Simulation summary

organosilica glass (SiCOH) with Si:CH3 = 3:2 (model composition Si27C18O45H54), reaction Si-O + CH3OH → Si-OCH3 + H-O of one molecule with one Si-O bond, one 1.63 Å bond screened for low saddle-point and product energies, nearest neighbours 4 O for the attacked Si and 2 Si for the leaving O, whose bond angle is 126°
functional: r2SCAN+rVV10
remark: this method missed its lab check on reaction energies; the glass is a bond-switching model
free energy of reaction (each gas at 1 bar, 25 °C): 0.00 eV
free energy of reaction (each gas at 1 bar, 400 °C): 0.64 eV
free energy of reaction (each gas at 1 bar, 900 °C): 1.44 eV

clean AlN(10-10) surface, neutral Sc atom on Al's site, cell cross-section 1.23 nm² parallel to the surface
functional: HSE06-D3(BJ)//r2SCAN+rVV10
remark: r2SCAN+rVV10 missed its lab check
segregation energy from the sixth atomic layer to the top atomic layer (negative if favourable): -1.03 eV
segregation energy from the sixth atomic layer to the second atomic layer (negative if favourable): -0.11 eV
segregation energy from the sixth atomic layer to the third atomic layer (negative if favourable): -0.13 eV
segregation energy from the sixth atomic layer to the fourth atomic layer (negative if favourable): -0.01 eV

a-InGaZnO4 at a low density of 5.53 g/cm³, Zn atom (bonded to 4 O; 2.62 Å from the defect) at interstitial H (charge -1; as a hydroxyl; nearest metals In at 2.5 Å, Ga at 2.5 Å, Ga at 2.6 Å, Zn at 2.6 Å and In at 3.1 Å)
functional: DFT-r2SCAN
remark: not checked against measurements; a learned potential made the glass; metals trap two of the electrons, and in HSE06 such forms are almost never as stable as charge +1; includes a lasting rearrangement of the glass; without the cell's charged background, about 0.2 eV higher per unit of positive charge; with the core hole its sign may differ
initial-state Zn 1s binding-energy shift (relative to its element's mean in the defect-free film): -0.12 eV
initial-state Zn 1s binding-energy shift (relative to the same atom without the defect): -0.10 eV

α-quartz SiO2, F-Hf pair (F_O–Hf_Si), in the q = -1 charge state
functional: DFT-r2SCAN
remark: such values missed their lab check
initial-state Si 2p binding-energy shift from the perfect crystal (one atom 2.3 Å from the defect's centre): -2.17 eV
initial-state O 1s binding-energy shift from the perfect crystal (one atom 2.3 Å from the defect's centre): -1.48 eV
initial-state O 1s binding-energy shift from the perfect crystal (one atom 2.4 Å from the defect's centre): -1.52 eV
initial-state O 1s binding-energy shift from the perfect crystal (one atom 2.8 Å from the defect's centre): -1.80 eV
initial-state O 1s binding-energy shift from the perfect crystal (one atom 3.1 Å from the defect's centre): -1.24 eV
initial-state O 1s binding-energy shift from the perfect crystal (one atom 3.2 Å from the defect's centre): -0.93 eV

amorphous Si3N4, surface groups: 4.3 NH2/nm² + 4.3 NH/nm², tetrakis(dimethylamido)hafnium adsorbed on a full inhibitor layer of acetic acid (bound by AcOH + NH2* → C2H3O2* + NH3; 4.3 per nm²), cell footprint 1.16 nm²
functional: transition-state theory on r2SCAN+rVV10
remark: not checked against measurements; one patch of a glass that a learned potential made; the slab has a lower form; with estimated vibrations
Arrhenius activation energy of molecular desorption (250 °C): 0.76 eV
log10 of the prefactor of molecular desorption in s⁻¹ (250 °C): 19.1
log10 of the rate constant of molecular desorption in s⁻¹ (150 °C): 10.0
log10 of the rate constant of molecular desorption in s⁻¹ (250 °C): 11.8
log10 of the rate constant of molecular desorption in s⁻¹ (350 °C): 12.9

amorphous In-Zn mixed oxide with a molar In-to-Zn ratio of 1:3, Zn atom (bonded to 4 O; 3.27 Å from the defect) at an O vacancy holding one H (charge -1; as H on metal; the missing O was bonded to 1 In and 3 Zn; nearest metals In at 1.4 Å, Zn at 1.8 Å, Zn at 2.1 Å, Zn at 2.7 Å and Zn at 3.3 Å)
functional: LAK on r2SCAN geometries
remark: such values missed their lab check; a learned potential made the glass; it may ionize in a larger cell; metals trap two of the electrons, and in HSE06 such forms are almost never as stable as charge +1
quadrupole coupling C_Q of ⁶⁷Zn: 20.0 MHz

the reaction Ti(NH2)I* → TiI* + NH2* on N/Ti-terminated TiN(100)
functional: rev-vdW-DF2
remark: this method puts whole depositions too far uphill
reaction energy (each species adsorbed separately): 1.90 eV

tetragonal P42/nmc Hf0.5Zr0.5O2 with Zn substituting 3.12% of the cation sites and charge-compensating vacancies on 1.56% of the O sites, lattice-matched to the polar phase's (001) plane under -2% biaxial strain, own minimum-energy orientation, cation disorder from a single Zr16Hf15ZnO63 SQS
functional: DFT (LDA)
remark: the same calculation in r2SCAN+rVV10 missed its lab check; functionals disagree widely
mean static permittivity (at fixed strain): 41.7
static permittivity normal to the film (at fixed strain, with its fourfold axis along the film's normal): 19.9
lowest principal static permittivity (at fixed strain): 19.9
middle principal static permittivity (at fixed strain): 47.3
highest principal static permittivity (at fixed strain): 57.9

hydrogenated amorphous silicon nitride (SiN:H) with 20% H (modelled as Si44N62H26), reaction Si-N + HF → Si-F + H-N of one molecule with one Si-N bond, at one 1.76 Å bond picked as typical, with the attacked Si bonded to 4 N, and the leaving N to 3 Si at angles of 120° and 122° to the bond, at the transition state
functional: r2SCAN+rVV10
remark: the glass is a bond-switching model; the highest of 2 saddles; the attacked bond doesn't fully break; a higher saddle may lie on the way
distance from the attacked Si to the leaving N: 1.88 Å
distance from the attacked Si to the molecule's F: 2.31 Å
distance from the molecule's F to the transferred H: 1.66 Å
distance from the leaving N to the transferred H: 1.06 Å

amorphous InGaZnO_x (In/Ga/Zn molar ratio 5/1/3), O atom (neighbours Zn at 1.96 Å (which has 4 O), Zn at 2.09 Å (5 O), In at 2.16 Å (6 O), In at 2.18 Å (6 O)), defect-free quenched configuration #1, spectral broadening 1 eV, measured ZnO peak used as the energy calibration standard
functional: r2SCAN with half a core hole
remark: such values missed their lab check; a learned potential made the glass
onset of the O K-edge absorption (where the cross-section reaches 0.25 Mb): 531.76 eV
centroid of the O K-edge absorption (over 528 to 548 eV): 538.46 eV
peak energy of the O K-edge absorption (1st of 2 peaks): 533.7 eV
peak energy of the O K-edge absorption (2nd of 2 peaks): 538.4 eV

clean Ru(0001) surface, reaction C3H7O* → C3H6 + O* + H* at a full inhibitor layer of isopropanol (bound by iPrOH → C3H7O* + ½ H2; 3.8 per nm²), cell footprint 1.57 nm²
functional: r2SCAN+rVV10
remark: this method missed its lab check on layers' densities and losses; the saddle may be that of another motion
activation barrier: 1.24 eV

gas-phase dissociative ionization e⁻ + Mo(tBu)F5 → Mo(tBu)F4 + F⁺ + 2 e⁻
functional: PBE0-D3(BJ)//ωB97X-D3(BJ)
remark: not checked against measurements
thermochemical threshold energy at 0 K: 20.66 eV

211 MAX phase Ta2AlC
functional: r2SCAN+SOC
remark: not checked against measurements
product ρλ of resistivity and mean free path (constant mean free path, along a): 10.4 ×10⁻¹⁶ Ω m²
product ρλ of resistivity and mean free path (constant mean free path, along c): 54.0 ×10⁻¹⁶ Ω m²
product ρλ of resistivity and mean free path (constant mean free path, averaged over directions): 14.3 ×10⁻¹⁶ Ω m²

interstitial H in amorphous In-Ga oxide (In:Ga = 3:1), 180-atom sample no. 6, Fermi level at the conduction band minimum, against ½H2
functional: DFT-HSE06
remark: a learned potential made the glass; the activation energy is too high, to judge by measurements
lowest formation energy plus long-range migration barrier (charge +1): 0.02 eV

dissociation of adsorbed Mo(cyclo[CCHCHCHCH])(CH2CHCH2)(CO)2 into Mo(CH2CHCH2)(CO)2* and cyclo[CCHCHCHCH]* on Mo(110)
functional: RPBE//rev-vdW-DF2
activation barrier from the adsorbed reactant: 0.38 eV

initially bare CoSi2(111), ending in a Si-Co-Si trilayer, after adsorbing 8.2 H per nm², simulation cell with a 1.10 nm² cross-section parallel to the surface
functional: r2SCAN+rVV10
mean Bader charge (added H bonded to 1 Co and 1 Si): -0.45 e
mean H-Co bond length (added H bonded to 1 Co and 1 Si): 1.581 Å
mean H-Si bond length (added H bonded to 1 Co and 1 Si): 1.716 Å